DFT results

Task: estimate the r2SCAN+rVV10 result for the etch step (*C)2(*CH)CH + H2O(g) → (*C)(*CH)CH(OH) + *CH (H2O breaking the C-C back bond) on diamond(100)-(2×1) with each dimer atom capped by one H (1.01 nm² cell) (remark: charges from the smooth valence density).
Answer: summed Bader partial charge of the atoms supplied by the gas (transition state) -0.49 e and net charge of the gas-derived atoms from Bader analysis of the adsorbed product state -0.56 e

Q: What does r2SCAN+rVV10 give for the etch step (*N)2SiF2 + FNO(g) → (*N)SiF3 + *N(NO) (FNO breaking the Si-N back bond; once the site has reacted with 1 HF; the site also has a dative bond to *NH2) on β-Si3N4(0001) with 6.0 F and 6.0 NH per nm² (1.50 nm² cell) (remark: charges from the smooth valence density)?
A: The net charge of the gas-derived atoms from Bader analysis of the adsorbed product state is -0.85 e.